DFT-HSE06 run on FeCaO2Br (C2/m, no. 12) finished: net magnetic moment μ = 1.00 μB per atom
rev-vdW-DF2 run on Sn3Te2S2 (C2/m, no. 12) finished: Debye temperature from elastic wave velocities = 169.1 K
PBEsol+DMFT run on KMnSbI6 (P312) finished: maximum dynamically screened moment of a d shell in the paramagnetic state = 4.847 Bohr magnetons, highest instantaneous on-site magnetic moment of the d electrons = 4.862 Bohr magnetons
DFT-r2SCAN run on NbTa2CN2 (Cm, no. 8), tungsten-for-tantalum substitution (site 2 of 4), on 1 of 12 sublattice sites finished: N(E) within ~0.4 eV of E_F = 0.375 states/eV per atom
EV93 run on orthorhombic perovskite bismuth indate(100) (Pna21, no. 33), film thickness 11.9 Å finished: E_vac − E_CBM = 2.74 eV
r2SCAN+D3(BJ) run on titanous chloride (C2/c, no. 15), nanosheet, 1L finished: mean nearest-neighbour (NN) spacing = 2.384 angstrom, thickness d from the bottommost to the topmost atom = 2.799 angstrom, a = 6.109 angstrom, lattice parameter b = 10.89 angstrom
DFT-r2SCAN run on GeSiO4 (Pmmm, no. 47), neutral oxygen vacancy (next to 3 Si), 48 atoms per supercell finished: average outward movement of the atoms coordinating the defect site = 0.038 angstrom, maximum host-atom displacement = 0.229 angstrom
DFT-PBEsol run on PtSrPoO6(11-20) (P312, no. 149), film thickness 10.8 Å (remark: doubtful: the cell isn't fully relaxed) finished: calculated electronic band gap = 0.11 eV
PET-OMAD-S (machine-learned potential) run on Zn2La2AsSbO2 (P4mm, no. 99), cadmium-for-zinc substitution, on 1 of 8 sublattice sites finished: substitutional energy = 0.23 eV
DFT-HSE06 run on Ta2Mo3CrC6 (P3m1) finished: N(E) within ~0.4 eV of E_F = 0.328 states/eV per atom
DFT-PBEsol run on FeIr2Ni (I-4m2) finished: frequency of the lowest Γ-point optical mode (negative values denote imaginary frequencies) = 132.6 cm^-1
DFT-r2SCAN run on NiMgO2 (Pmmm, no. 47), copper-for-nickel substitution, on 1 of 8 sublattice sites finished: substitutional energy = 1.31 eV
GW (G0W0@HSE06) run on Zn3BeS4 (P-43m, no. 215) finished: calculated maximum gap around the Fermi energy = 4.513 eV, calculated highest occupied to lowest unoccupied eigenvalue gap = 4.513 eV
DFT-PBEsol run on GaScO3 (P63/mmc, no. 194), neutral hydrogen at an interstitial site, 30 atoms per supercell finished: calculated maximum gap around the Fermi energy = 2.078 eV, calculated highest occupied to lowest unoccupied eigenvalue gap = 0.000 eV
DFT-PBEsol run on AlAuTe2 (I-42d, no. 122) finished: C44 = 26.93 GPa, Poisson's ratio (Voigt–Reuss–Hill average) = 0.344, aggregate compressional wave velocity V_P = 3.519 km/s, transverse elastic wave velocity in the polycrystal = 1.717 km/s, Debye temperature from elastic wave velocities = 185.9 K
vdW-DF-C09 run on Sn4NiIr(101) (P4/mmm, no. 123), film thickness 7.2 Å finished: electron work function = 4.19 eV